A Cl_{S} center (site 2 of 4) in Zn3S2Se (space group R3m, rhombohedral) (8.33% Cl) was studied in SCAN, where its calculated largest Eg near the Fermi energy equals 1.903 eV and its calculated energy gap between occupied and unoccupied states equals 0.000 eV.